hexagonal Sm2O3(0001) (P-3m1) (17.3 Å thick film) was studied in DFT (PBEsol), where its surface energy equals 0.83 J/m².
trigonal GaCo3Ti2(10-10) (P-3m1) (3.5 Å thick film) was studied in r2SCAN meta-GGA (remark: doubtful), where its net moment equals 0.28 μB per atom.
trigonal Ni2LaMgP2(11-20) (P-3m1) (5.9 Å thick film) was studied in DFT-LDA, where its density of states within about 0.2 eV of the Fermi level equals 0.546 states/eV per atom.
The (110) surface of AgAt (F-43m) (11.7 Å film) was studied in r2SCAN+D3(BJ), where its surface energy equals 0.17 J/m².